Simulation summary

| compound | method | remark | result |
|---|---|---|---|
| In14Ge22Se6S58 glass (at.%) | r2SCAN+rVV10 | a learned potential made the glass | harmonic cV at 100 K 0.245 J/(g K); harmonic cV at 150 K 0.318 J/(g K); harmonic cV at 200 K 0.362 J/(g K); harmonic cV at 250 K 0.388 J/(g K); harmonic cV at 300 K 0.405 J/(g K); harmonic cV at 400 K 0.423 J/(g K) |
| glassy Fe81B10C9 (at.%) | DFT-r2SCAN | a learned potential made the glass | harmonic cV at 500 K 0.497 J/(g K); harmonic cV at 600 K 0.505 J/(g K) |
| glassy Co79Y21 (at.%) | DFT-r2SCAN | a learned potential made the glass | harmonic cV at 100 K 0.239 J/(g K); harmonic cV at 150 K 0.304 J/(g K); harmonic cV at 200 K 0.334 J/(g K); harmonic cV at 250 K 0.350 J/(g K); harmonic cV at 300 K 0.359 J/(g K); harmonic cV at 400 K 0.369 J/(g K) |
| In2O3–HfO2–Ga2O3 glass (62.5 mol% In2O3, 33.3 mol% HfO2, 4.2 mol% Ga2O3) | r2SCAN+rVV10 | a learned potential made the glass | harmonic cV at 100 K 0.153 J/(g K); harmonic cV at 150 K 0.222 J/(g K); harmonic cV at 200 K 0.274 J/(g K); harmonic cV at 250 K 0.312 J/(g K); harmonic cV at 300 K 0.339 J/(g K); harmonic cV at 400 K 0.372 J/(g K) |